compound & case & theory & E$_{C}$ − E$_{D}$ of interstitial hydrogen (HSE06) [eV] & HSE06 acceptor ionisation energy of the defect, measured from the top of the valence band [eV] & depth of the deepest CTL from the closest band edge (HSE06 hybrid functional) [eV] & HSE06 formation energy of H_i⁺ at the VBM (H$_{2}$ gas reference) [eV] \\
\hline
Ruddlesden–Popper Ba$_{3}$Zr$_{2}$O$_{7}$ & hydrogen interstitial & the study of a defect in HSE06 (with r2SCAN's lattice and size correction) & 1.32 & 3.36 & 1.32 & -1.86 \\